{"compound": "Zr0.5Hf0.5O2", "space_group": "Pbca, orthorhombic", "system": "chemically disordered alloy", "method": "HSE06", "bandgap calculated with spin–orbit coupling (SOC) [eV]": 5.57, "calculated minimum direct energy gap [eV]": 5.78, "calculated bandgap bowing coefficient b [eV]": 0.36}